Calculated properties

CuAu-I ordered InGaAs2 (space group P-4m2), Ag on Ga's site, In and Ga in alternate (001) planes (the real alloy is mostly random), charge -2 by r2SCAN -> As Bader charge averaged over 4 atoms located 2.5 Å from the center of the defect -0.61 e, Q_In (Bader, single atom at r = 4.1 Å from the defect centre) 0.70 e, In Bader charge averaged over 7 atoms located 4.2 Å from the center of the defect 0.69 e, Ga Bader charge averaged over 4 atoms located 4.2 Å from the center of the defect 0.67 e
zinc-blende AsGa, pair made of Zn at the Ga position and the Li interstitial, charge 0, atom: As with 3 Ga at 2.45 to 2.47 Å, 1 Li at 2.46 Å and 1 Zn at 2.50 Å, 2.5 Å from the defect by r2SCAN -> ground-state partial charge on arsenic from Bader analysis -0.82 e, change in As Bader charge relative to the perfect crystal -0.15 e
4H-CSi, pair made of As at the Si position and P at the Si position, 4H polytype, charge 0, on the Si site with 4 C at 1.88 to 1.89 Å and the Si site with 4 C at 1.89 to 1.90 Å, atom: As with 4 C at 1.97 to 2.48 Å, part of the defect by r2SCAN -> ground-state partial charge on arsenic from Bader analysis 0.88 e